Calculated properties

Within r2SCAN on HSE06 geometries, Fe on Ga's site next to Mg on Ga's site in wurtzite GaN in P63mc (charge 0, spin 2, about Cs symmetry, nucleus: Ga with 4 N at 1.93 to 1.96 Å, 3.2 Å from the atom with the most spin, mean of 2 alike) (remark: the isotropic part lacks core polarization; in a test radical the isotropic part was over 25% off the all-electron value) is found to have a ⁶⁹Ga isotropic hyperfine coupling of 18.8 MHz and an anisotropic part (A∥ − a_iso)/2 of the ⁶⁹Ga hyperfine interaction of 2.39 MHz.